First-principles data

## ordered Hf0.5Zr0.5As0.5P0.5 [P63mc, No. 186], Cl-for-P substitution, 1 in 8
DFT-HSE06 results
ΔE_sub: 2.5 eV

## ordered Hg0.5Zn0.5S0.75Se0.25 [Cm, No. 8], Br-for-Se substitution, 1 in 4
DFT-PBEsol results
ΔE_sub: 0.5 eV

## Ba2ZrTiO6 [Fm-3m], Sc substituting for Zr, 1 in 4
DFT-PBEsol results
ΔE_sub: 2.2 eV

## Mo2GaC MAX phase [P63/mmc, No. 194], F-for-C substitution, 1 in 8
DFT-r2SCAN results
ΔE_sub: 0.2 eV

## Hf4AlC2Se [P-6m2, No. 187], Te-for-Se substitution, 1 in 4
AM05 results
remark: doubtful: it includes the strain energy of another functional's geometry
ΔE_sub: 1.8 eV

## ordered Ga0.25Al0.75N [P21, No. 4], Si-for-Ga substitution, 1 in 4
DFT-PBEsol results
ΔE_sub: 1.0 eV

## TaW2SnS8 (tantalum tungsten tin sulfide), P-for-S substitution (next to 3 W) in a sheet, 1 in 32
WC results
remark: doubtful: it includes the strain energy of another functional's geometry
ΔE_sub: 1.7 eV

## ScGeTaO6 [P42nm, No. 102], Ti-for-Sc substitution, 1 in 4
SevenNet-l3i5 (machine-learned potential) results
ΔE_sub: 1.6 eV

## CaZn4Ge3 (calcium zinc germanide) [P4/mmm, No. 123], Al-for-Ge substitution (5-fold site), 1 in 12
PET-OMAD-S (machine-learned potential) results
ΔE_sub: 0.2 eV

## PtPdAgAl intermetallic [P4mm, No. 99], Cd-for-Al substitution, 1 in 8
DFT-HSE06 results
remark: doubtful: it includes the strain energy of another functional's geometry
ΔE_sub: 2.3 eV

## MoNiAs (molybdenum nickel arsenide) [P-62m, No. 189], P-for-As substitution (3-fold site), 1 in 9
DFT-PBEsol results
ΔE_sub: -1.1 eV

## LaNiN (lanthanum nickel nitride) [P42/mmc, No. 131], Cl-for-N substitution, 1 in 8
DFT-r2SCAN results
remark: doubtful
ΔE_sub: 1.4 eV

## TaNbCAs [P-3m1, No. 164], Ge-for-As substitution, 1 in 8
DFT-HSE06 results
ΔE_sub: 0.6 eV

## α-WO3 [P4/ncc, No. 130], Bi-for-W substitution, 1 in 8
DFT (LDA) results
remark: doubtful: it includes the strain energy of another functional's geometry
ΔE_sub: 9.0 eV

## CuBS2 [I-42d], As substituting for B, 1 in 10
DFT-r2SCAN results
ΔE_sub: 2.9 eV

## Y5Zn2Bi intermetallic [I4/mcm, No. 140], Pd-for-Zn substitution, 1 in 8
DFT-PBEsol results
ΔE_sub: -1.1 eV